formula  case  theory  lowest Wiberg bond order from Mn to the ligand's carbonyl O  highest Wiberg bond order from Mn to the ligand's carbonyl O  Wiberg bond order from Mn to hydroxide  lowest Wiberg bond order from Mn to water  highest Wiberg bond order from Mn to water
aqueous [Mn(C5H7O2)(OH)(H2O)2]  distorted trigonal bipyramidal, sextet, ligand bound by 2 carbonyl O; ligand, in any protonation state: acetylacetonate  ωB97M-V/SMD//B3LYP-D4 with no outer waters  0.19  0.21  0.34  0.12  0.14